Computed values

| compound | system | functional | remark | result |
|---|---|---|---|---|
| dissociation of adsorbed RuOF<sub>4</sub> into adsorbed RuOF<sub>3</sub> and F on Si-precovered Ru(0001) (11.8 Si atoms per nm²) | 1.02 nm² cell | harmonic transition-state theory on r²SCAN+rVV10//rev-vdW-DF2 | the same calculation in rev-vdW-DF2 missed its lab check on clean surfaces' barriers; the layer has a lower arrangement that the search missed; the surface itself rearranges; may be too fast, as any rise to the separated fragments isn't counted; further bonds break past the saddle | log10 of the reaction probability per collision from the gas (300 °C) 0.0 |
| H loss from adsorbed CH<sub>3</sub>OH to give CH<sub>2</sub>OH* and H* on Rh(111) after preadsorption of 1.9 C5H5 per nm² | 1.57 nm² cell | harmonic transition-state theory on rev-vdW-DF2 | this method missed its lab check on clean surfaces' barriers; any barrier to entering the layer is left out | log10 of the reaction probability per collision from the gas (300 °C, if the layer doesn't block it) -3.5 |
| H elimination from Mo((CH<sub>3</sub>)<sub>3</sub>CN)2(N(CH<sub>3</sub>)<sub>2</sub>)2* to Mo(CH<sub>3</sub>C(CH<sub>2</sub>)(CH<sub>3</sub>)N)((CH<sub>3</sub>)<sub>3</sub>CN)(N(CH<sub>3</sub>)<sub>2</sub>)2* + H* on the Mo(321) slab precovered by 5.4 CO species per nm² | 1.67 nm² cell | harmonic transition-state theory on RPBE//rev-vdW-DF2 | may be too fast, as any rise to the separated fragments isn't counted | log10 of the reaction probability per collision from the gas (300 °C, if the layer doesn't block it) -30.4 |
| dissociation of adsorbed CH<sub>3</sub>CH<sub>2</sub>I into adsorbed CH<sub>3</sub>CHI and H on PF<sub>3</sub>-precovered Ir(111) (2.9 PF<sub>3</sub> per nm²) | 1.03 nm² cell | harmonic transition-state theory on RPBE//rev-vdW-DF2 | any barrier to entering the layer is left out; further bonds break past the saddle | log10 of the reaction probability per collision from the gas (300 °C, if the layer doesn't block it) -14.5 |